{"formula": "InGa2P3(100) surface", "sg": "C2", "case": "11.8 Å thick film", "xc": "HISS+SOC", "calculated band-gap energy [eV]": 2.16}
{"formula": "HfTiGe", "sg": "P31m", "case": "neutral titanium monovacancy, 27-atom host supercell", "xc": "r2SCAN", "electronic density of states near the Fermi level (within about 0.4 eV) [states/eV per atom]": 0.711}
{"formula": "RhZn(110) surface", "sg": "Pm-3m", "case": "6.3 Å thick film", "xc": "PBEsol", "γ_surf [J/m^2]": 2.02}
{"formula": "PtSbS", "sg": "P2_13", "case": "neutral sulfur antisite on the platinum site, 24-atom cell, chemical potentials of the pure elements", "xc": "PET-OMat-S (machine-learned potential)", "E_f [eV]": 1.94}
{"formula": "Zr2MnZn", "sg": "P4/mmm", "case": "neutral zinc monovacancy, 32-atom cell, chemical potentials of the pure elements", "xc": "BLYP", "remark": "doubtful: it includes the strain energy of another functional's geometry", "E_f [eV]": 0.79}
{"formula": "4H-tin disulfide", "case": "tin-site silver, 1 in every 8 substituted", "xc": "rVV10", "substitution energy [eV]": 2.45}
{"formula": "MgScCuZn", "sg": "F-43m", "xc": "PBEsol", "bulk elastic modulus [GPa]": 81}
{"formula": "HfWPd2Si2", "sg": "Pmn2_1", "xc": "optB86b-vdW", "calculated band-gap energy [eV]": 0.00}
{"formula": "ordered In0.8Al0.2P", "sg": "I-4m2", "xc": "r²SCAN+D4", "hole conductivity effective mass (directional harmonic mean) [mₑ]": 0.223}
{"formula": "ordered Sb2S1.5Se1.5", "sg": "Pmc2_1", "case": "2D form, layer count 2", "xc": "HSE06@PBE", "remark": "doubtful", "E_vac − E_VBM [eV]": 5.63}
{"formula": "BaRh2Sn", "sg": "P6_3/mmc", "xc": "r²SCAN+SOC", "electronic density of states near the Fermi level (within about 0.2 eV) [states/eV per atom]": 0.657}
{"formula": "ZrTi6N7", "sg": "I4/mmm", "case": "nitrogen-site carbon (site 1 of 4), doped with 14.3% carbon", "xc": "BEEF-vdW", "electronic density of states near the Fermi level (within about 0.4 eV) [states/eV per atom]": 0.407}